DFT results

bare rutile TiO2(110), ordered monolayer of the thiol C8H18S (R-SH → RS* + H*, R = octyl, H* on a surface anion), 5.23 molecules per nm², 2 per cell
functional: BEEF-vdW on rev-vdW-DF2 geometries
remark: not checked against measurements; sensitive to the slab's thickness; not every molecule is bonded to the surface; protons moved, so the layer isn't quite the equation's product
average reaction energy per adsorbate (uncoated surface and gas as reference, negative = favourable): -0.77 eV

thermal atomic layer deposition of Ni2Si on the Ni-terminated (100) surface of δ-Ni2Si (lattice parameters b < a < c) by sequential exposure to Ni(CO)4 and Si3H8, doses: 10 Pa for 2 s then 100 Pa for 10 s, with 5 s purges
functional: a mean-field microkinetic model on rev-vdW-DF2 (worse than guessing on published processes)
remark: this model missed its lab check; growth from the precursor alone may be false; the model has no sink for the precursor's carbon, so any that stays limits growth; saturation is unsure, as dense layers rebuild the surface; unlimited, CVD-like growth from an endless supply of gas, off the film's composition, with solid C favoured
net Ni gain per ALD cycle at a substrate temperature of 400 °C: 160000 atoms/nm²
net Si gain per ALD cycle at a substrate temperature of 400 °C: 310000 atoms/nm²